Calculations on the band of the bend of SiH bonded to Ge and two Si (mixed with the bend of SiH bonded to three Si; 3 modes per cell) at the reacting site before the step SiH2Cl2(g) → SiHCl2* + H* (at two bonded surface atoms (bare Ge and bare Ge)) on H/Si(110) (H-capped everywhere but the reacting site) (slab model with a cell area of 1.3 nm²) with r2SCAN+rVV10 (remark: not checked against measurements; this method's intensities are noisy on Si and Ge, and weak ones by twofold or more) yield an infrared intensity (per cell, field normal to the surface) of 2.6 km/mol.

Calculations on the band of the O-H stretch of weakly hydrogen-bonded OH bonded to Si (2 modes per cell) on amorphous SiO2 with surface trimethylsilyloxy (2.1 nm⁻²) and OH (2.1 nm⁻²) species (slab model with a cell area of 1.5 nm²) with r2SCAN+rVV10 (remark: not checked against measurements; one small patch, and a learned potential made the glass) yield an infrared intensity (per cell, field normal to the surface) of 16 km/mol.